## H/In2O3(111) (bixbyite, 4.5 atoms nm⁻² adsorbed on the clean surface), reaction H(g) → H(surface), 1.78 nm² cell
rev-vdW-DF2//r2SCAN+rVV10 results
remark: not checked against measurements; a rebuilt layer, which a real surface needn't reach; electrons probably enter the slab's conduction band, so it's sensitive to the cell and method
mean ΔE_rxn from zero up to this coverage: -2.80 eV

## reconstructed fluorinated rutile TiO2(110) surface bearing both bridging and terminal F, with 7.0 HF adsorbed per nm², reaction HF(g) → HF(surface, split or whole), 1.15 nm² cell
RPBE//r2SCAN+rVV10 results
remark: not checked against measurements; a rebuilt layer, which a real surface needn't reach; sensitive to the slab's thickness
mean ΔE_rxn from zero up to this coverage: -0.60 eV
ΔE_r averaged over the coverage interval starting at 5.2 nm⁻² and ending at this coverage: -0.54 eV

## initially clean Al(111) after adsorption of 14.5 Cl atoms per nm², reaction Cl(g) → Cl(surface), 0.83 nm² cell
RPBE//r2SCAN+rVV10 results
remark: r2SCAN+rVV10 missed its lab check; a rebuilt layer, which a real surface needn't reach
mean ΔE_rxn from zero up to this coverage: -3.14 eV

## initially bare Pt(111), after adsorbing 15.0 Cl per nm², reaction HCl(g) → Cl(surface) + 1/2 H2(g), 0.80 nm² cell
RPBE//r2SCAN+rVV10 results
remark: r2SCAN+rVV10 missed its lab check; a rebuilt layer, which a real surface needn't reach; r2SCAN+rVV10's magnetism here may be an artefact
mean ΔE_rxn from zero up to this coverage: 0.34 eV

## restructured amorphous InGaZnO4 bearing OH groups, of which 5.2 per nm² have been replaced with bromine, reaction OH(surface) + 1/2 Br2(g) → Br(surface) + 1/2 O2(g) + 1/2 H2(g), 1.16 nm² cell
HSE06//r2SCAN+rVV10 results
remark: not checked against measurements; a rebuilt layer, which a real surface needn't reach; one patch of a glass that a learned potential made
mean ΔE_rxn from zero up to this coverage: 1.44 eV

## rearranged bare monoclinic HfO2(001) after adsorption of 8.5 HF/nm², reaction HF(g) → HF(surface, split or whole), 1.05 nm² cell
HSE06//r2SCAN+rVV10 results
remark: not checked against measurements; a rebuilt layer, which a real surface needn't reach
mean ΔE_rxn from zero up to this coverage: -1.68 eV
ΔE_r averaged over the coverage interval starting at 5.7 nm⁻² and ending at this coverage: -1.18 eV

## O adsorbed on clean diamond C(100)-2×1 with unbuckled dimers, 15.8 atoms/nm², reaction H2O(g) → O(surface) + H2(g), 1.01 nm² cell
r2SCAN+rVV10 results
remark: this method missed its lab check on metals; a rebuilt layer, which a real surface needn't reach; r2SCAN+rVV10's magnetism here may be an artefact
mean ΔE_rxn from zero up to this coverage: -0.53 eV

## hydroxylated α-Al2O3(0001), with 15.3 bridging OH per nm², after adsorbing 1.5 HCl per nm², reaction HCl(g) → HCl(surface, split or whole), 1.37 nm² cell
HSE06//r2SCAN+rVV10 results
remark: not checked against measurements
mean ΔE_rxn from zero up to this coverage: -0.70 eV
ΔE_r averaged over the coverage interval starting at 0.7 nm⁻² and ending at this coverage: -0.58 eV

## initially bare RuAl(110), after adsorbing 23.9 F per nm², reaction HF(g) → F(surface) + 1/2 H2(g), 1.00 nm² cell
rev-vdW-DF2//r2SCAN+rVV10 results
remark: r2SCAN+rVV10 missed its lab check; a rebuilt layer, which a real surface needn't reach; r2SCAN+rVV10's magnetism here may be an artefact
mean ΔE_rxn from zero up to this coverage: -1.28 eV

## monolayer MoS2 with 11.5 Cl per nm² adsorbed, reaction Cl(g) → Cl(surface), 1.40 nm² cell
rev-vdW-DF2//r2SCAN+rVV10 results
remark: not checked against measurements; a rebuilt layer, which a real surface needn't reach
mean ΔE_rxn from zero up to this coverage: -1.41 eV

## 4H-SiC(0001) surface with one OH on every topmost Si atom, after substitution of F for 1.0 OH per nm², reaction OH(surface) + HF(g) → F(surface) + H2O(g), 0.98 nm² cell
HSE06//r2SCAN+rVV10 results
remark: r2SCAN+rVV10 missed its lab check on metals; on the hexagonally stacked one of this polytype's two terraces; the starting surface has a lower form
mean ΔE_rxn from zero up to this coverage: -0.21 eV

## Si0.5Ge0.5(100)-(2×1), with one H on each dimer atom, after adsorbing 19.6 O per nm², reaction 1/2 O2(g) → O(surface), 1.23 nm² cell
r2SCAN+rVV10 results
remark: this method missed its lab check on metals; a rebuilt layer, which a real surface needn't reach; one random arrangement of the alloy
mean ΔE_rxn from zero up to this coverage: -3.78 eV
ΔE_r averaged over the coverage interval starting at 13.1 nm⁻² and ending at this coverage: -3.61 eV